Computed values

At the HSE06-D3//r²SCAN+rVV10 level, adsorbed SiH4 on a bare monoclinic ZrO2 (-111) surface (non-dissociative adsorption, θ = 0.75 nm⁻²) (remark: not checked against measurements; at best metastable, as a reacted form is lower in r2SCAN+rVV10) shows an adsorption energy E_ads (negative = exothermic) of -0.88 eV.
At the harmonic transition-state theory on r²SCAN+rVV10//rev-vdW-DF2 level, the reaction CH3C(CH)OH* → CH3C(CH)O* + H* on Si-terminated NiSi2(111) (remark: the same calculation in rev-vdW-DF2 missed its lab check on barriers) shows a log₁₀ of the forward rate constant k_f (s⁻¹) at 200 °C of 5.0, a log₁₀ of the forward rate constant k_f (s⁻¹) at 300 °C of 6.2, a log₁₀ of the forward rate constant k_f (s⁻¹) at 400 °C of 7.1 and a log10 k_b (s⁻¹ per site, unit coverages) at 300 °C of -0.9.
According to r²SCAN+rVV10, polar orthorhombic (Pca21) ZrO2 with Ba on 3.12% of the cation sites and compensating vacancies on 1.56% of the O sites ((111) film at -1% biaxial strain, one quasi-random Zr31BaO63 cell, lowest unconstrained path found for polarization reversal in 32 formula units) has an average volume per cation in the transition-state structure of 34.08 Å3 and a theoretical energy gap (at the transition state) of 4.20 eV.
According to HSE06-D3(BJ)//r²SCAN+rVV10, the reaction HfCl2* + F* + SiCl4(g) → HfCl3* + SiFCl3(g) at the added Hf atom (originally bonded to 6 F) on HfF4 (100) with one HfF4 unit added (lateral cell area of 1.52 nm²) (remark: not checked against measurements) has a ΔE_uptake of the ligand of -0.41 eV.
According to ωB97M-V without VV10//ωB97X-D3(BJ), gaseous Li(O2CH) (name: (formato)lithium) has a molecular dipole moment of 3.88 D.
At the DFT-LDA level, P21/c-phase Hf0.5Zr0.5O2 with 6.25% of cation sites Al, 6.25% of cation sites Ga and 3.12% of O sites vacant to compensate charge (zero pressure, one Hf14Zr14Al2Ga2O62 SQS) (remark: not checked against measurements) shows a smallest of the three pseudocubic lattice parameters of 5.042 angstrom, an intermediate axis length of the pseudocubic unit cell of 5.103 angstrom and a pseudocubic long-axis length of 5.227 angstrom.
At the PBE0-D3(BJ)//ωB97X-D3(BJ) level, the dissociation of an isolated NbF2Cl2 molecule into NbFCl2 and F⁻ upon capture of a free electron (remark: not checked against measurements) shows a thermochemical threshold at 0 K of 2.25 eV.
At the scalar-relativistic r²SCAN level, an isolated pair of neutral Si and La atoms (lowest electronic state found, the interaction energy over the bare nuclei's repulsion) (remark: not checked against measurements; r2SCAN's free La atom has a configuration that isn't the lowest in CCSD(T)) shows a screening function φ(1 Å) of 0.0127, a screening function φ(1.1 Å) of 0.00976, a screening function φ(1.2 Å) of 0.00723, a screening function φ(1.3 Å) of 0.00522, a screening function φ(1.4 Å) of 0.00366 and a screening function φ(1.5 Å) of 0.00248.